At the r2SCAN+rVV10 level, the PCl₃/RuAl(110) adsorption system with a bare substrate (molecular adsorption, coverage 1.00 nm⁻²) (remark: at best metastable, as a reacted form is lower in r2SCAN+rVV10) shows an E_def,surf of 0.11 eV, a distortion energy of the adsorbate, E_dist,ads of 0.26 eV, an adsorbate-slab interaction energy, excluding deformation energies of -3.07 eV, a nonlocal vdW term of the adsorption energy of -0.44 eV, an adsorption ΔZPE of 0.02 eV and a top harmonic vibrational wavenumber of the adsorbate of 519 cm^-1. According to r2SCAN+rVV10, the PCl₃/C54-TiSi₂(001) adsorption system with a bare substrate (molecular adsorption, coverage 0.64 nm⁻²) (remark: the thin slab distorts; the surface is metastable, as it has a lower form; at best metastable, as a reacted form is lower in r2SCAN+rVV10) has an E_def,surf of 0.09 eV, a distortion energy of the adsorbate, E_dist,ads of 0.05 eV, an adsorbate-slab interaction energy, excluding deformation energies of -1.50 eV, a nonlocal vdW term of the adsorption energy of -0.36 eV, an adsorption ΔZPE of 0.01 eV and a top harmonic vibrational wavenumber of the adsorbate of 436 cm^-1. At the r2SCAN+rVV10 level, AlMe3 adsorbed on bare TiC(100) (coverage 0.82 per nm², intact) shows an E_def,surf of 0.14 eV, a distortion energy of the adsorbate, E_dist,ads of 0.80 eV, an adsorbate-slab interaction energy, excluding deformation energies of -2.86 eV and a nonlocal vdW term of the adsorption energy of -0.48 eV. At the r2SCAN+rVV10 level, fluorinated m-ZrO₂(1̄11) (18.0 F/nm²) with adsorbed SiH₂Cl₂ (molecular adsorption, coverage 0.75 nm⁻²) (remark: the surface is metastable, as it has a lower form) shows an E_def,surf of 0.03 eV, a distortion energy of the adsorbate, E_dist,ads of 0.01 eV, an adsorbate-slab interaction energy, excluding deformation energies of -0.49 eV, a nonlocal vdW term of the adsorption energy of -0.29 eV, an adsorption ΔZPE of 0.02 eV and a top harmonic vibrational wavenumber of the adsorbate of 2297 cm^-1. At the r2SCAN+rVV10 level, NH₃/hydroxylated bixbyite Y₂O₃(111), bridging OH density 3.1 nm⁻² (molecular adsorption, coverage 0.52 nm⁻²) (remark: a bond of the surface opens) shows an E_def,surf of 0.23 eV, a distortion energy of the adsorbate, E_dist,ads of 0.02 eV, an adsorbate-slab interaction energy, excluding deformation energies of -1.10 eV, a nonlocal vdW term of the adsorption energy of -0.11 eV, an adsorption ΔZPE of 0.09 eV and a top harmonic vibrational wavenumber of the adsorbate of 3591 cm^-1. At the r2SCAN+rVV10 level, Cl₂ on an initially clean, non-crystalline InGaZnO₄ surface (molecular adsorption, coverage 0.86 nm⁻²) (remark: partly dissociated, with a bond stretched by over 18%; one small patch, and a learned potential made the glass; at best metastable, as a reacted form is lower in r2SCAN+rVV10) shows an E_def,surf of 0.80 eV, a distortion energy of the adsorbate, E_dist,ads of 0.82 eV, an adsorbate-slab interaction energy, excluding deformation energies of -2.71 eV, a nonlocal vdW term of the adsorption energy of -0.24 eV, an adsorption ΔZPE of 0.03 eV and a top harmonic vibrational wavenumber of the adsorbate of 406 cm^-1. At the r2SCAN+rVV10 level, hydroxylated anatase TiO₂(001) (4.7 terminal OH per nm²) with adsorbed CF₃COOH (molecular adsorption, coverage 0.78 nm⁻²) (remark: the real surface's reconstruction is left out) shows an E_def,surf of 0.42 eV, a distortion energy of the adsorbate, E_dist,ads of 0.21 eV, an adsorbate-slab interaction energy, excluding deformation energies of -1.60 eV and a nonlocal vdW term of the adsorption energy of -0.21 eV. According to r2SCAN+rVV10, RuCp2 adsorbed on Ru(0001), with a full layer of H in fcc hollows (molecular adsorption, coverage 0.99 nm⁻²) has an E_def,surf of 0.00 eV, a distortion energy of the adsorbate, E_dist,ads of 0.00 eV, an adsorbate-slab interaction energy, excluding deformation energies of -0.60 eV and a nonlocal vdW term of the adsorption energy of -0.50 eV. According to r2SCAN+rVV10, N₂H₄ on the (001) face of fluorinated monoclinic HfO₂ with 7.6 bridging F/nm² (molecular adsorption, coverage 0.95 nm⁻²) (remark: one of several forms of this termination; the surface is metastable, as it has a lower form) has an E_def,surf of 0.50 eV, a distortion energy of the adsorbate, E_dist,ads of 0.05 eV, an adsorbate-slab interaction energy, excluding deformation energies of -2.73 eV, a nonlocal vdW term of the adsorption energy of -0.29 eV, an adsorption ΔZPE of 0.15 eV and a top harmonic vibrational wavenumber of the adsorbate of 3492 cm^-1. At the r2SCAN+rVV10 level, atomic H adsorbed on bare CoSi2(111), ending in a Si-Co-Si trilayer (θ = 0.91 nm⁻²) shows an E_def,surf of 0.06 eV, an adsorbate-slab interaction energy, excluding deformation energies of -3.01 eV, a nonlocal vdW term of the adsorption energy of -0.03 eV, an adsorption ΔZPE of 0.18 eV and a top harmonic vibrational wavenumber of the adsorbate of 1558 cm^-1. At the r2SCAN+rVV10 level, SiCl4 adsorbed on zinc-blende ZnS(110), with one H2S for each top Zn, a third of them split into SH and H (molecular adsorption, coverage 0.82 nm⁻²) shows an E_def,surf of 0.01 eV, a distortion energy of the adsorbate, E_dist,ads of 0.01 eV, an adsorbate-slab interaction energy, excluding deformation energies of -0.41 eV, a nonlocal vdW term of the adsorption energy of -0.29 eV, an adsorption ΔZPE of 0.01 eV and a top harmonic vibrational wavenumber of the adsorbate of 612 cm^-1. According to r2SCAN+rVV10, fluorinated wz-ZnO(101̄0) (11.9 F/nm²) with adsorbed O₂ (molecular adsorption, coverage 0.75 nm⁻²) (remark: the surface is metastable, as it has a lower form) has an E_def,surf of 0.00 eV, a distortion energy of the adsorbate, E_dist,ads of 0.00 eV, an adsorbate-slab interaction energy, excluding deformation energies of -0.19 eV, a nonlocal vdW term of the adsorption energy of -0.11 eV, an adsorption ΔZPE of 0.02 eV and a top harmonic vibrational wavenumber of the adsorbate of 1620 cm^-1. According to r2SCAN+rVV10, HNMe2 adsorbed on a free monolayer of h-BN (coverage 0.74 per nm², intact) has an E_def,surf of 0.02 eV, a distortion energy of the adsorbate, E_dist,ads of 0.00 eV, an adsorbate-slab interaction energy, excluding deformation energies of -0.34 eV and a nonlocal vdW term of the adsorption energy of -0.19 eV. At the r2SCAN+rVV10 level, SiMe4 adsorbed on 4H-SiC(0001), with one OH on each top Si atom (coverage 1.02 per nm², intact) (remark: an idealized termination) shows an E_def,surf of 0.00 eV, a distortion energy of the adsorbate, E_dist,ads of 0.01 eV, an adsorbate-slab interaction energy, excluding deformation energies of -0.36 eV and a nonlocal vdW term of the adsorption energy of -0.27 eV. At the r2SCAN+rVV10 level, hexafluorobutadiene adsorbed on Si(100)-(2×1), with one H on each dimer atom (molecular adsorption, coverage 0.85 nm⁻²) (remark: at best metastable, as a reacted form is lower in r2SCAN+rVV10) shows an E_def,surf of 0.01 eV, a distortion energy of the adsorbate, E_dist,ads of 0.00 eV, an adsorbate-slab interaction energy, excluding deformation energies of -0.33 eV and a nonlocal vdW term of the adsorption energy of -0.25 eV. According to r2SCAN+rVV10, H adsorbed on Ge(111):Cl, one Cl per top Ge atom (θ = 0.80 nm⁻²) (remark: distant slab atoms move, so it may depend on the cell's size; at best metastable, as a reacted form is lower in r2SCAN+rVV10) has an E_def,surf of 1.50 eV, an adsorbate-slab interaction energy, excluding deformation energies of -2.10 eV, a nonlocal vdW term of the adsorption energy of -0.04 eV, an adsorption ΔZPE of 0.19 eV and a top harmonic vibrational wavenumber of the adsorbate of 2006 cm^-1.